{"compound": "TiN (titanium mononitride)", "system": "(110)-oriented surface, d_slab = 4.5 Å", "method": "GGA-PBEsol", "mean density of states in a window of roughly ±0.2 eV centred on EF [states/eV per atom]": 0.538}